Calculated properties

formula, case, theory, remark, quadrupole coupling C_Q of ¹⁷O [MHz]
a-InGaZnO4 (cooling rate 3 K/ps), "O atom (bonded to 2 In and 2 Zn; 2.58 Å from the defect) at interstitial H (charge -1; as H on metal; nearest metals Zn at 1.6 Å, Zn at 1.9 Å, In at 2.5 Å, Zn at 2.7 Å and In at 2.8 Å)", LAK on r2SCAN geometries, such values missed their lab check; a learned potential made the glass; usually not the lowest form at this charge; includes a lasting rearrangement of the glass, -2.09